formula  space group  method  result
orthorhombic RhNi2Sr  No. 59  DFT-r2SCAN  resistivity times mean free path along worst axis 168 ×10⁻¹⁶ Ω m²
orthorhombic Al2Au5Sr  No. 71  DFT-r2SCAN  mean Bader basin volume (Sr) 18.8 Å³; mean Bader basin volume (Au) 25.8 Å³; mean Bader basin volume (Al) 7.4 Å³